DFT results

r²SCAN+rVV10 with HSE06 band edges run on interface between Pt (001) and CaSnO3 (001) finished: ΦBn = 1.48 eV